We ran r2SCAN+rVV10 on a surface Ga atom (bonded to 3 O, and to O of the adsorbate; 2.0 Å below the adsorbate-free surface's top heavy atom) beside intact adsorbed CO2 on bare a-InGaZnO<sub>4</sub> surface (coverage 0.86 per nm²) (remark: one small patch, and a learned potential made the glass; a bond of the surface opens) and found that its d<sub>min</sub>(Ga–O) is 1.79 Å, its largest bond length d(Ga–O) is 1.89 Å and its gallium–oxygen bond distance to the adsorbate is 1.85 Å.